Compound	System	Functional	Remark	Mn 2p3/2 binding energy (referenced to the vacuum level, calibrated to one measured line) [eV]
gaseous dimanganese decacarbonyl (Mn2(CO)10)	Mn atom (bonded to 5 C and Mn; one of 2 alike), isolated molecule	PBEsol ΔSCF on r2SCAN+rVV10 geometries	its lab check passed, but lacked some of these elements; its calibration, in a metal, may not carry over; less sure for a transition metal in a compound	646.97